formula, system, method, remark, frozen-geometry removal energy E_rem of neutral OH [eV]
"rearranged form of amorphous HfO2 with F, then modified (added HF: 0.8 per nm²)", "recoil ejection of OH from the surface, kick along the outward normal to the group OH as a whole, which has 2 O-Hf bonds to the surface and whose O lies 2.52 Å below the highest atom, 1.19 nm² cell at 0 K", PBEsol on r2SCAN geometries, not checked against measurements; a learned potential made the glass, 6.77